{"compound": "Ir", "space_group": "Fm-3m", "system": "step along [010] on the (100) surface, unreconstructed, one layer high", "method": "RPBE on rescaled PBEsol geometries", "remark": "not checked against measurements; not resolved from the numerical error", "step-step repulsion coefficient A (in an energy per length of A/w² for terraces of width w) [meV Å]": 254}
{"compound": "Mo", "space_group": "Im-3m", "system": "step along [01-1] (that of faces tilted towards (111)) on the (211) surface, unreconstructed, one layer high", "method": "DFT-PBEsol", "remark": "not checked against measurements; not converged with the slab's thickness or the k-mesh; not resolved from the numerical error", "step-step repulsion coefficient A (in an energy per length of A/w² for terraces of width w) [meV Å]": -401}